| compound | space group | theory | result |
|---|---|---|---|
| Sn$_5$Ba | Immm | r²SCAN | elastic tensor component C$_{44}$ 22.6 GPa; elastic tensor component C$_{55}$ 27.7 GPa; elastic tensor component C$_{66}$ 23.4 GPa |
| Al$_4$Ir$_5$Mo | P4/mmm | r²SCAN | elastic tensor component C$_{11}$ 489 GPa; elastic tensor component C$_{12}$ 142 GPa; elastic tensor component C$_{13}$ 188 GPa; elastic tensor component C$_{33}$ 399 GPa; elastic tensor component C$_{44}$ 171 GPa; elastic tensor component C$_{66}$ 150 GPa |
| Bi$_2$Ca$_2$Sr$_2$Se | I4/mmm | r²SCAN+rVV10 | elastic tensor component C$_{11}$ 90.7 GPa; elastic tensor component C$_{12}$ 6.0 GPa; elastic tensor component C$_{13}$ 11.9 GPa; elastic tensor component C$_{33}$ 87.2 GPa; elastic tensor component C$_{44}$ 15.5 GPa; elastic tensor component C$_{66}$ 16.4 GPa |
| Ir4ZnB3 | Pmmm | r²SCAN | elastic tensor component C$_{11}$ 575 GPa; elastic tensor component C$_{12}$ 150 GPa; elastic tensor component C$_{13}$ 167 GPa; elastic tensor component C$_{22}$ 518 GPa; elastic tensor component C$_{23}$ 182 GPa; elastic tensor component C$_{33}$ 393 GPa |